First-principles data

DFT (r2SCAN) predicts that TaHfSb (space group Pnma) has an incompressibility of 155 GPa.
DFT (r2SCAN) predicts that Sc4FeRu4Rh (space group P4/m) has an incompressibility of 163 GPa.
DFT (PBEsol) predicts that GaPr4La2Li2 (space group I4/mmm) has an incompressibility of 30 GPa.
DFT (r2SCAN) gives ScAc8Y7O24 (space group P-1) an incompressibility of 142 GPa.
r2SCAN+rVV10 predicts that MgCs2GeTe4 (space group C2) has an incompressibility of 13 GPa.
r2SCAN+rVV10 gives Al2CdSiN4 (space group Pmn2_1) an incompressibility of 203 GPa.
DFT (r2SCAN) predicts that Al4Os4Ge3 (space group P-4c2) has an incompressibility of 201 GPa.
r2SCAN+rVV10 predicts that Li2RbI2Br (space group P-4m2) has an incompressibility of 18 GPa.
DFT (r2SCAN) gives barium oxide (BaO) (space group F-43m) an incompressibility of 53 GPa. Experimentally, BaO (6-coordinated, Fm-3m) has a bulk modulus of 66.2 GPa.
DFT (r2SCAN) gives W2Ta (space group P-3m1) an incompressibility of 280 GPa.
r2SCAN+rVV10 predicts that LiHfZrRh2CuSn2 (space group R3m) has an incompressibility of 154 GPa.
r2SCAN+U gives InFeBi2O6 (space group Pc) an incompressibility of 100 GPa.
r2SCAN+rVV10 predicts that strontium selenite (SrSeO3) (space group P2_1/m) has an incompressibility of 63 GPa.
DFT (r2SCAN) gives Sc4CsSbS4 (space group P-6m2) an incompressibility of 69 GPa.
DFT (r2SCAN) gives ordered Ga0.5Al0.5O (space group R-3m) an incompressibility of 177 GPa.
r2SCAN+rVV10 predicts that Ga3AsSe3 (space group R3m) has an incompressibility of 53 GPa.